Calculated properties

compound  symmetry  case  theory  result
ordered Hg₀.₂₅Mg₀.₅Zn₀.₂₅Te  Pmm2  -  DFT-HSE06  calculated band gap 1.8 eV
PPdSr(112̄0) surface  P6₃/mmc  d_slab = 8.2 Å  PET-MAD-S 1.6 (machine-learned potential)  surface energy 1.1 J/m²
In₂Pt₂Sr  P2₁/m  -  DFT (LDA)  density of states within about 0.4 eV of the Fermi level 0.481 states/eV per atom
ordered MoS₁.₄Se₀.₂Te₀.₄  Cm  two-dimensional structure, 2-layer  HISS  calculated smallest direct gap 1.818 eV